First-principles data

Within WC, hexagonal HfB2 (+3% uniaxial strain along [0001]) is found to have a mean density of states in a window of roughly ±0.2 eV centred on E_F of 0.100 states/eV per atom.
MnCu4ZnGaSn (P4/mmm) was studied in PBEsol, where its mean density of states in a window of roughly ±0.2 eV centred on E_F equals 0.331 states/eV per atom, its spin polarization near the Fermi level equals -21.81 % and its maximum site-projected spin moment equals 3.407 μ_B.
Within r²SCAN-L, CaFe2C2 (I4/mmm) is found to have a mean density of states in a window of roughly ±0.2 eV centred on E_F of 0.549 states/eV per atom.
Within LDA, Ce3ZnN (P4/mmm) (on the lattice of La3ZnN) is found to have a mean density of states in a window of roughly ±0.2 eV centred on E_F of 3.445 states/eV per atom and a maximum site-projected spin moment of 0.001 μ_B.
PdAuSn (F-43m) (on the lattice of AgAuSn) was studied in r2SCAN, where its mean density of states in a window of roughly ±0.2 eV centred on E_F equals 0.488 states/eV per atom and its mean magnitude of the group velocity on the Fermi surface equals 8.964 10⁵ m/s.
Within LDA, ZrTaSTe3 (P3m1) (+3% biaxial strain in the (0001) plane) is found to have a mean density of states in a window of roughly ±0.2 eV centred on E_F of 0.710 states/eV per atom.
Within PBEsol, La5Se4S (I4/mmm) is found to have a mean density of states in a window of roughly ±0.2 eV centred on E_F of 0.617 states/eV per atom.
Within mBEEF, Ca2Ir4InGe3 (P-4m2) is found to have a mean density of states in a window of roughly ±0.2 eV centred on E_F of 0.410 states/eV per atom.
Within AM05, Ti3FeTe6 (R-3) is found to have a mean density of states in a window of roughly ±0.2 eV centred on E_F of 0.739 states/eV per atom.
Within PBEsol, PbGe9 (I-4m2) is found to have a mean density of states in a window of roughly ±0.2 eV centred on E_F of 0.089 states/eV per atom.
A15 V3Au (Pm-3n) was studied in LAK, where its mean density of states in a window of roughly ±0.2 eV centred on E_F equals 1.442 states/eV per atom.
V4ZnAlC2 (P-6m2) (+2% uniaxial strain along [1-100]) was studied in PBEsol, where its mean density of states in a window of roughly ±0.2 eV centred on E_F equals 0.553 states/eV per atom, its total energy per atom referenced to zero strain equals 4.359 meV per atom and its applied uniaxial stress (σ > 0 for tension) equals 6.015 GPa.
Within MN12-SX, Ba3BiO (Pm-3m) (+1% biaxial strain in the (111) plane) is found to have a mean density of states in a window of roughly ±0.2 eV centred on E_F of 0.535 states/eV per atom.
Within r2SCAN, ZrTi2PdSi4 (Pm) (+1.6% biaxial strain in the (010) plane) is found to have a mean density of states in a window of roughly ±0.2 eV centred on E_F of 0.424 states/eV per atom, a total energy per atom referenced to zero strain of 4.838 meV per atom and a mean biaxial stress (tension positive) of 3.172 GPa.
Within PBEsol, YNi4InAl2 (R-3m) is found to have a mean density of states in a window of roughly ±0.2 eV centred on E_F of 0.596 states/eV per atom, a modulus of rigidity (Hill average) of 44.05 GPa, a Young's modulus (Voigt–Reuss–Hill average) of 114.4 GPa, an elastic tensor component C11 of 204.8 GPa, an elastic tensor component C12 of 84.81 GPa and an elastic tensor component C13 of 60.79 GPa.
Ni2AuZn (P4/mmm) was studied in HISS (remark: doubtful: the cell isn't fully relaxed), where its mean density of states in a window of roughly ±0.2 eV centred on E_F equals 0.247 states/eV per atom, its spin polarization near the Fermi level equals -9.87 % and its maximum site-projected spin moment equals 1.000 μ_B.
Within PBEsol, Mn3Ge (P63/mmc) is found to have a mean density of states in a window of roughly ±0.2 eV centred on E_F of 1.265 states/eV per atom, a spin polarization near the Fermi level of 51.81 % and a maximum site-projected spin moment of 1.452 μ_B. In experiments on it, the ordered moment is 2 μB (hexagonal, for Mn, neutron diffraction).
Within HISS, Sr2Pd3AuBi4 (P-4m2) is found to have a mean density of states in a window of roughly ±0.2 eV centred on E_F of 0.372 states/eV per atom.
Within HSE06, VMnGaC (P-3m1) is found to have a mean density of states in a window of roughly ±0.2 eV centred on E_F of 0.421 states/eV per atom, a spin polarization near the Fermi level of 8.77 % and a maximum site-projected spin moment of 2.828 μ_B.
LaNiPtSn2 (P4/nmm) was studied in vdW-DF, where its mean density of states in a window of roughly ±0.2 eV centred on E_F equals 0.583 states/eV per atom.
AuNi2InSn4 (P-3m1) (+0.5% biaxial strain in the (11-20) plane) was studied in r2SCAN, where its mean density of states in a window of roughly ±0.2 eV centred on E_F equals 0.401 states/eV per atom, its total energy per atom referenced to zero strain equals 0.458 meV per atom and its mean biaxial stress (tension positive) equals 0.706 GPa.
PdNi3 (C2/m) (no spin) was studied in HISS, where its mean density of states in a window of roughly ±0.2 eV centred on E_F equals 0.639 states/eV per atom and its mean magnitude of the group velocity on the Fermi surface equals 4.034 10⁵ m/s.
Within BLYP, Ni3Pb (Pm-3m) is found to have a mean density of states in a window of roughly ±0.2 eV centred on E_F of 0.802 states/eV per atom and a mean magnitude of the group velocity on the Fermi surface of 1.165 10⁵ m/s.
Within r2SCAN, BiBr2I (P63/mmc) (remark: doubtful) is found to have a mean density of states in a window of roughly ±0.2 eV centred on E_F of 0.837 states/eV per atom.